DFT results

Task: estimate the r2SCAN result for Au2Pb in Fd-3m, no. 227 (r²SCAN geometry).
Answer: areal ballistic conductance for transport normal to the (001) plane 0.169 ×10¹⁵ S/m², areal ballistic conductance for transport normal to the (110) plane 0.178 ×10¹⁵ S/m² and areal ballistic conductance for transport normal to the (111) plane 0.180 ×10¹⁵ S/m²

Q: What does PBEsol give for an ordered alloy formed by replacing 1 out of every 2 Al atoms with Sc in AlN (aluminum nitride) in P63mc, no. 186 (wurtzite phase, neutral P3m1 AlScN2 cell with complete (0001) layers of Sc, sheared on the (10-10) plane in the [-12-10] direction, remaining stresses relaxed to zero)?
A: The Cauchy shear stress τ under 1.4% shear deformation is 1.00 GPa, the Cauchy shear stress τ under 3.5% shear deformation is 2.46 GPa, the Cauchy shear stress τ under 7% shear deformation is 4.58 GPa, the Cauchy shear stress τ under 10.5% shear deformation is 6.13 GPa, the Cauchy shear stress τ under 12.2% shear deformation is 6.59 GPa and the Cauchy shear stress τ under 14% shear deformation is 6.73 GPa.

Task: estimate the r2SCAN result for an O atom (neighbours Zn at 1.90 Å (which has 3 O), Zn at 1.96 Å (4 O), Zn at 2.07 Å (4 O), In at 2.23 Å (6 O); 2.18 Å from the defect) at an O vacancy (charge +1; the missing O was bonded to 1 In and 3 Zn; nearest metals Zn at 1.9 Å, Zn at 2.0 Å, Zn at 2.1 Å, In at 2.2 Å and Zn at 3.1 Å) in amorphous In-Zn oxide (In:Zn = 1:3) (remark: a learned potential made the glass; it may ionize in a larger cell; this form is never the stable one in HSE06).
Answer: site-projected s spin magnetisation (PAW sphere) 0.004 electrons and p spin population ρp inside the atom's PAW sphere 0.050 electrons

Q: What does r2SCAN+rVV10 give for a single Nb atom adsorbed on monolayer WSe2 (without surface reaction) (remark: this method missed its lab check)?
A: The single-atom adsorption strength relative to the gas-phase atom (higher = more strongly bound) is 1.68 eV.

Task: estimate the transition-state theory on ωB97M-V//r2SCAN+rVV10 result for the reaction Mo(CO)6 → MoC6O6(NH2)* (in which the surface's Si-N bond parts, with what it took from the surface in brackets) at a full inhibitor layer of methanesulfonic acid (bound by MeSO3H + NH2* → CH3SO3* + NH3; 3.4 per nm²), less one molecule per cell, on a-Si3N4 slab terminated by NH2 (4.3 nm⁻²) and NH (4.3 nm⁻²) (lateral cell area 1.16 nm², under 10 Pa of gas) (remark: not checked against measurements; its edge-sharing tetrahedra may be unusually reactive; one patch of a glass that a learned potential made; the product can fall back, so it assumes a further step that takes 1 s; the slab has a lower form; with estimated vibrations).
Answer: log₁₀ of the net reaction rate per surface site (s⁻¹) at 150 °C, side reactions ignored -18.8, log₁₀ of the net reaction rate per surface site (s⁻¹) at 250 °C, side reactions ignored -17.3 and log₁₀ of the net reaction rate per surface site (s⁻¹) at 350 °C, side reactions ignored -16.6

Q: What does r2SCAN+rVV10 give for EtOH adsorbed on TiN(111), with a full layer of O in the places of the next N, and H on one O in three (undissociated, 1.08 molecules/nm²) (remark: an idealized termination)?
A: The closest H···O hydrogen-bonding contact, surface O-H as donor is 1.63 angstrom, the largest change in d(O–H) from the free to the adsorbed molecule is 0.016 angstrom and the largest change in d(C–O) from the free to the adsorbed molecule is 0.013 angstrom.

Q: What does r2SCAN give for V_O containing one H in a-InGaZnO4 (q = -1, d(H–Zn) = 1.58 Å, 1.90 Å, d_min(H···O) = 2.32 Å) (remark: a learned potential made the glass; this method's wavenumbers just missed their lab check)?
A: The wavenumber of the stiffest harmonic H mode is 1769 1/cm and the Bader charge of H is -0.44 e.

Q: What does r2SCAN give for Cu2Cd Laves phase in P63/mmc, no. 194?
A: The unit-cell parameter a is 4.973 angstrom and the c-axis length is 8.002 angstrom.
As measured, it has a = 4.96, c = 7.98 Å (C14).

Q: What does DD-r2SCAN give for C on the Si site in 3C-silicon carbide in F-43m, no. 216 (ground-state structure at each charge state q) (remark: not checked against measurements)?
A: The principal value of the isotropic elastic dipole tensor, P, for q = 0 (positive = expansive) is -14.2 eV.

Q: What does r2SCAN+rVV10 give for ZrO2, tetragonal, S.G. P42/nmc, cation sites 3.12% Ge and 3.12% Ti (zero external stress, random alloy modelled by one Zr30GeTiO64 SQS) (remark: this method missed its lab check; the cell is held, and may deform if free)?
A: The orientationally averaged static dielectric constant, clamped cell is 45.5, the minimum principal value of the static relative permittivity tensor at fixed strain is 19.1, the middle eigenvalue of the static dielectric tensor at fixed strain is 57.1 and the highest principal component of the static clamped-strain permittivity is 60.4.

Q: What does rev-vdW-DF2 give for the dissociation of adsorbed CH3CH to adsorbed CH3 and CH on Si-terminated HfSi(210) (lattice constants b < c < a) (remark: this method missed its lab check)?
A: The transition-state energy relative to the adsorbed reactant is 1.55 eV.

Task: estimate the collision-limit rate theory on r2SCAN-D4//ωB97X-D3(BJ) result for the metathesis reaction TiBr4 + AlCl3 → TiBr3Cl + AlBrCl2 in the gas phase (remark: not checked against measurements; no saddle was found, and the real rate may be far lower).
Answer: upper-bound log₁₀[k∞(100 °C)/(cm³ molec⁻¹ s⁻¹)] -9.7, upper-bound log₁₀[k∞(200 °C)/(cm³ molec⁻¹ s⁻¹)] -9.6, upper-bound log₁₀[k∞(300 °C)/(cm³ molec⁻¹ s⁻¹)] -9.6 and upper-bound log₁₀[k∞(400 °C)/(cm³ molec⁻¹ s⁻¹)] -9.6

Task: estimate the transition-state theory on ωB97M-V//r2SCAN+rVV10 result for the reaction [C4H9O3P]H* + RuCp2 → [C4H9O3P]Ru(C5H5)* + CpH (RuCp2 = bis(cyclopentadienyl)ruthenium) at a full inhibitor layer of butylphosphonic acid (bound by BuPO3H2 + OH* → PC4H10O3* + H2O; 3.4 per nm²), less one molecule per cell, on OH-terminated amorphous SiO2 (4.1 OH nm⁻²) (lateral cell area 1.45 nm², under 10 Pa of gas) (remark: not checked against measurements; one patch of a glass that a learned potential made; the slab has a lower form; with estimated vibrations).
Answer: activation energy of the reaction from the adsorbed state, from the local Arrhenius slope at 250 °C 2.36 eV, log10 of the first-order rate constant for reaction of the adsorbed species, in s⁻¹, at 250 °C -11.1, log kb (base 10, backward reaction, s⁻¹) at 250 °C 1.0, Arrhenius desorption energy E_des of the gaseous product, T = 250 °C 1.44 eV, log10 of the rate coefficient for desorption of the gaseous product in s⁻¹ at 250 °C 4.1 and log10 of the reaction probability per surface collision at 250 °C -18.4

Q: What does transition-state theory on r2SCAN+rVV10 give for tetrakis(dimethylamido)hafnium adsorbed on a full inhibitor layer of aniline (bound by aniline + OH* → C6H6N* + H2O; 3.9 per nm²), less one molecule per cell, on OH-terminated amorphous Ta2O5 (4.7 OH nm⁻²) (lateral cell area 1.27 nm², under 10 Pa of gas) (remark: not checked against measurements; one patch of a glass that a learned potential made; the slab has a lower form; with estimated vibrations)?
A: The log10 of the equilibrium fractional coverage by the intact molecule at 250 °C, ignoring reactions is -8.5.

Task: estimate the optB88-vdW//rev-vdW-DF2 result for SiH2Cl2 adspecies on the Si termination of Mo3Si(110) (remark: the same calculation in rev-vdW-DF2 missed its lab check; some starts fell apart, so it may be short-lived).
Answer: adsorption energy, with more negative values meaning stronger binding -1.44 eV and formation energy (gas-phase references: HCl, SiH4, H2) -3.08 eV

Task: estimate the RPBE ΔSCF on r2SCAN+rVV10 geometries result for a surface Mo atom (bonded to 10 Mo, and to 3 C of the adsorbate; 0.2 Å above the adsorbate-free surface's top heavy atom) beside intact adsorbed hexafluorobutadiene on Mo(110) (clean surface) (adsorption density 0.89 nm⁻²) (remark: its lab check passed, but had no case like this; at best metastable, as a reacted form is lower).
Answer: binding energy Eb of the molybdenum 3d5/2 level with respect to the Fermi energy after calibration to one experimental line 227.84 eV and Mo 3d5/2 chemical shift referenced to the substrate's own Mo 3d5/2 line -0.06 eV

Q: What does r2SCAN+rVV10 give for a free-standing (-111) film of 6 cation layers cut from monoclinic (P21/c) HfO2 (bare, doped with 1 Ba for Hf and 1 O vacancy per 44 Å² cell, dopants in the middle layers) (remark: not checked against measurements; the k-mesh can miss a band edge)?
A: The E_vac − E_VBM at the surface with the higher E_vac is 6.87 eV, the lower of the two faces' vacuum levels minus the valence band edge energy is 6.50 eV, the electron affinity χ on the side with the higher vacuum level is 3.03 eV, the electron affinity χ at the face with the lower vacuum level is 2.66 eV and the computed bandgap (counting any surface states) is 3.84 eV.

Task: estimate the r2SCAN result for interstitial Tl in a-SiN:H with 20 at.% H (electron chemical potential at midgap) (remark: not checked against measurements; the glass is a bond-switching model; the guest binds to a flaw of the glass in some cells).
Answer: q of the most stable charge state 1 e

Q: What does PBE0-D3(BJ) give for the gas-phase reaction Cu(dmamp)2 → Cu(dmamp) + dmamp (dmamp: 1-dimethylamino-2-methyl-2-propoxo) (remark: not checked against measurements)?
A: The bond dissociation energy at 298 K (as an enthalpy) is 349.9 kJ mol⁻¹ and the entropy of reaction, ΔS_rxn (T = 298 K, P = 1 bar) is 230 J/(mol K).

Task: estimate the a mean-field microkinetic model on optB88-vdW//rev-vdW-DF2 (worse than guessing on published processes) result for thermal ALD of Ru on Ru(0001) from Ru(CH2CHCH2)2(cod), then O3, then H2 (doses: 10 Pa for 2 s then 100 Pa for 10 s then 100 Pa for 10 s, with 5 s purges, cod: 1,5-cyclooctadiene) (remark: this model missed its lab check; the model has no sink for the precursor's carbon, so any that stays limits growth; no sign that the precursor is stable; the window has gaps).
Answer: upper edge of the ALD window within the scanned range of 50 to 400 °C 400 °C

Q: What does B3LYP-D4/C-PCM give for the second intermediate in the aqueous cleavage of the Si-N bond of Si(OPO(OH)2)(OH)2-NHSiH3 (a cluster model of nitride in phosphoric acid) by water (3 further explicit waters, in pure water, associative path; at this point: adduct)?
A: The distance between the central Si and the leaving N is 2.002 angstrom.

Task: estimate the rev-vdW-DF2 result for the reaction Ru3(CO)12(g) → 3 Ru(s) + 6 C(s) + 6 CO2(g) (remark: this method missed its lab check, putting depositions too far uphill).
Answer: E_elec(products) − E_elec(reactants) -5.62 eV, Gibbs reaction energy at 200 °C, all gases at 1 bar each -7.98 eV, Gibbs reaction energy at 300 °C, all gases at 1 bar each -8.47 eV and Gibbs reaction energy at 400 °C, all gases at 1 bar each -8.93 eV

Q: What does PBEsol give for randomly placed Cl atoms on N sites in TaN in Fm-3m (2.9 per 100 lattice sites, or 6% of the N sites) (remark: the perfect host distorts too)?
A: The calculated density is 15.0 g/cm³ and the relative volume difference from the pristine crystal with the same number of sites (uncertain by 0.5 percentage points or more) is 3.5 %.

Task: estimate the r2SCAN result for an O atom (bonded to 3 In; 3.71 Å from the defect) at interstitial H (charge -1; as a hydroxyl; nearest metals In at 2.6 Å, In at 2.7 Å, In at 2.8 Å, In at 2.9 Å and In at 3.0 Å) in a-In2O3 (remark: not checked against measurements; a learned potential made the glass; metals trap two of the electrons, and in HSE06 such forms are almost never as stable as charge +1; includes a lasting rearrangement of the glass; without the cell's charged background, about 0.2 eV higher per unit of positive charge; with the core hole its sign may differ).
Answer: O 1s XPS binding energy shift (initial-state approximation) referenced to the mean of all O sites in the defect-free film -0.64 eV and O 1s binding energy shift without final-state effects, relative to the same atom in the absence of the defect -0.38 eV

Q: What does r2SCAN with semicore states give for an O atom (bonded to 1 In, 1 Ga and 2 Zn at 1.88 to 2.48 Å) in amorphous indium gallium zinc oxide with an atomic ratio of In:Ga:Zn = 2:1:1 (quenched structure 1, no defects) (remark: such values missed their lab check; a learned potential made the glass)?
A: The NQCC C_Q for ¹⁷O is 4.40 MHz.

Task: estimate the optB88-vdW//rev-vdW-DF2 result for the elementary step NH* → H* + N* on NH/Rh(111) (6.0 NH nm⁻² preadsorbed) (slab area 1.01 × 10⁻¹⁴ cm² per cell) (remark: the same calculation in rev-vdW-DF2 missed its lab check on clean surfaces' barriers; the layer rearranges into a higher form than its reference, and a lower one may exist).
Answer: transition-state energy relative to the adsorbed reactant 1.20 eV, activation barrier for the back reaction starting from separately adsorbed products 1.05 eV and ΔEa,app (covered − clean), with gas-phase reference states 0.66 eV

Task: estimate the rev-vdW-DF2 result for Al(C2H5)F adsorbed on Al-terminated Al3Ti(110).
Answer: minimum adsorbate–surface Al–Ti distance 2.69 angstrom, shortest bond between an Al atom of the adsorbate and an Al atom of the surface 2.80 angstrom, minimum adsorbate–surface F–Al distance 1.88 angstrom, Al–C bond length in the adsorbate 1.98 angstrom, r_max(C–H), adsorbate-internal bonds 1.11 angstrom and d(C–C) in the adsorbate 1.53 angstrom

Q: What does r2SCAN-D4//ωB97X-D3(BJ) give for the gas-phase reaction Ru(dmbd)(CO)2 + SiH3NHSiH3 → RuH(N(SiH3)2)(dmbd)(CO)2 (second reactant: a molecular model of an imide bridge; surface modeled: silicon nitride; dmbd: 2,3-dimethylbutadiene) (remark: not checked against measurements)?
A: The H(TS) − H(separated reactants) at 298 K on the singlet (S = 0) surface is 51.2 kJ mol⁻¹.

Task: estimate the r2SCAN-D4//ωB97X-D3(BJ) result for gaseous TiFCl (name: chlorofluorotitanium) (remark: not checked against measurements).
Answer: EA (vertical) 0.96 eV

Task: estimate the CCSD(T)//ωB97X-D3(BJ) result for the gas-phase dissociative electron attachment e⁻ + ZnMe(OEt) → Zn(OEt)⁻ + CH3 (remark: not checked against measurements).
Answer: thermodynamic threshold energy at 0 K 1.58 eV

Q: What does LAK on r2SCAN geometries give for an In atom (bonded to 6 O; 3.87 Å from the defect) at interstitial H (charge -1; as H on metal; nearest metals In at 1.8 Å, Ga at 1.9 Å, Ga at 3.2 Å, In at 3.3 Å and Ga at 3.7 Å) in a-In-Ga-O (cation ratio In:Ga = 1:2) (remark: such values missed their lab check, which had only other elements; a learned potential made the glass; usually not the lowest form at this charge)?
A: The ¹¹⁵In NMR quadrupolar coupling parameter C_Q is 162 MHz.

Task: estimate the r2SCAN+rVV10 result for a full inhibitor layer of HCOOH (bound by HCOOH → CHO2* + ½ H2) on bare W(110) slab (1.48 nm² surface unit cell, packing density 7.4 molecules/nm²) (remark: the full layer is bonded otherwise than a lone molecule).
Answer: E_vac − EF 3.64 eV